DFT results

| Compound | Space group | Case | Method | Result |
|---|---|---|---|---|
| SbNOF6 | P1, no. 1 | - | r2SCAN+rVV10 | formation energy -1.92 eV/atom |
| PbZrO3 | Amm2, no. 38 | - | r2SCANh | magnetic moment 0.00 μB/atom |
| ScAsO3 | R-3 | - | vdW-DF-cx | formation energy -2.43 eV/atom |
| TiRuRhAl | F-43m, no. 216 | (111) face | r²SCAN | surface energy 3.18 J/m2 |
| Rb2BeSnTe4 | Fddd, no. 70 | (013) face | r2SCAN+rVV10 | surface energy 0.20 J/m2 |
| Sc4In2O9 | P-3c1 | - | r²SCAN | magnetic moment 0.00 μB/atom |
| Nb7O12F9 | R-3, no. 148 | - | r²SCAN | calculated band gap 0.00 eV |
| InAl2BiSb2 | P3m1, no. 156 | - | r2SCAN+rVV10 | formation energy -0.13 eV/atom |
| Zr2TiS3Cl3 | P-1 | - | r2SCAN+rVV10 | width of the hyperbolic range of photon energy 0.72 eV; chroma C* 17; lightness L* 51; redness a* 17; yellowness b* 0.0; share of sunlight that a flat surface absorbs 66 % |
| MgCN2 | I-42d, no. 122 | - | HSE | calculated band gap 5.15 eV |
| ordered Sc2Se0.5S2.5 | Pmmm, no. 47 | - | r2SCAN+rVV10 | formation energy -2.16 eV/atom |
| ZnSnN2 | P-4m2 | - | HSE06 with spin-orbit coupling where it matters, over all directions | electron effective mass 0.12 m_e |
| HgGa2Se2 | P-3m1, no. 164 | - | HSE06+D3 | calculated least direct gap 1.61 eV; calculated band gap with spin-orbit coupling 0.26 eV; density 6.63 g/cm³; energy above competing phases 86 meV/atom |
| WRu3 | P63/mmc, no. 194 | - | r²SCAN | formation energy -0.05 eV/atom |
| LiNb2Zn | P4/nmm, no. 129 | - | GGA-PBEsol | bulk modulus 57 GPa |
| SrLa2O4 | I-42d, no. 122 | - | r²SCAN | formation energy -3.42 eV/atom |